With rev-vdW-DF2, we obtain for the reaction C6H6* + O* → cyclo[CCHCHCHCHCH]* + OH* on Ir(211) (remark: not checked against measurements) a reaction energy (each species adsorbed separately) of 0.40 eV.
With optB88-vdW//r2SCAN+rVV10, we obtain for the reaction O-H* + WF6 → O-WF5* + HF on a-SiO<sub>2</sub> (4.1 OH/nm²) (cell footprint 1.45 nm²) (remark: not checked against measurements; one patch of a glass that a learned potential made; the slab has a lower form) a reaction energy (from the separated reactants to the adsorbed products) of 0.07 eV, a reaction energy (from the separated reactants to the separated products) of 0.09 eV and a desorption energy of the gaseous product of 0.03 eV.
With optB88-vdW//rev-vdW-DF2, we obtain for the reaction SiH3OH* → SiH2OH* + H* on W(110) (remark: not checked against measurements) a reaction energy (each species adsorbed separately) of -0.34 eV.
With r2SCAN+rVV10//rev-vdW-DF2, we obtain for SiCH3(ads) + H(ads) → CH4(ads) + Si(ads) on Si-terminated tetragonal MoSi2(112) (remark: not checked against measurements; the surface itself rearranges) a reaction energy (each species adsorbed separately) of 0.60 eV.
With RPBE//rev-vdW-DF2, we obtain for CC(O)O(a) → CO<sub>2</sub>(a) + C(a) on the ruthenium (0001) surface (remark: not checked against measurements) a reaction energy (each species adsorbed separately) of -0.05 eV.
Calculations on cyclo[CCHCHCHCHCH]* + * → cyclo[CCCHCHCHCH]* + H* over Mo(110) with rev-vdW-DF2 (remark: not checked against measurements) yield a reaction energy (each species adsorbed separately) of -0.33 eV.
Calculations on the reaction HexSH → SH* + C6H13* (HexSH = hexanethiol) on clean TiN(100) surface (cell footprint 1.16 nm²) with optB88-vdW//r2SCAN+rVV10 (remark: not checked against measurements) yield a reaction energy (from the separated reactants to the adsorbed products) of -1.86 eV.
With optB88-vdW//rev-vdW-DF2, we obtain for the fragmentation of surface-bound Al(N(CH<sub>3</sub>)<sub>2</sub>)(Cp) into the adsorbates Al(Cp) and N(CH<sub>3</sub>)<sub>2</sub> on NiAl(110) terminated by aluminum and nickel (remark: this method puts whole depositions too far uphill) a reaction energy (each species adsorbed separately) of 0.44 eV.
With rev-vdW-DF2, we obtain for the reaction Mo(NH3)Cl4* → Mo(NH3)Cl3* + Cl* on Mo/N-terminated β-Mo2N(001) (remark: this method puts whole depositions too far uphill) a reaction energy (each species adsorbed separately) of -0.08 eV.
Calculations on the reaction SiH4(g) + Cl* → SiH3* + HCl(g) (exchange with a surface group; the two bonds swap partners) at a surface Si atom on Cl-terminated Si(001)-(2×1) (cell cross-section 2.36 nm² parallel to the surface) with RPBE//r2SCAN+rVV10 (remark: not checked against measurements; other bonds change too) yield a reaction energy (from the separated reactants to the separated products) of 0.68 eV and a reaction energy (from the separated reactants to the adsorbed products, before desorption) of 1.57 eV.
Calculations on cleavage of fluorine from surface-bound AlClF, with AlCl and F both staying adsorbed, on Al<sub>3</sub>Ti(110) terminated by aluminum with RPBE//rev-vdW-DF2 (remark: this method puts whole depositions too far uphill) yield a reaction energy (each species adsorbed separately) of 0.46 eV.
With ωB97M-V//r2SCAN+rVV10, we obtain for the reaction Ru(tmm)(CO)3 → Ru(tmm)(CO)2* + CO (Ru(tmm)(CO)3 = tricarbonyl(trimethylenemethane)ruthenium) at a full inhibitor layer of ethanol (bound by EtOH + OH* → C2H5O* + H2O; 5.4 per nm²), less one molecule per cell, on a-Al<sub>2</sub>O<sub>3</sub> (7.2 OH/nm²) (cell footprint 1.11 nm²) (remark: not checked against measurements; a product has no bond to the surface, and might desorb; one patch of a glass that a learned potential made; the slab has a lower form) a reaction energy (from the separated reactants to the adsorbed products) of 1.40 eV and a reaction energy (from the separated reactants to the separated products) of 1.41 eV.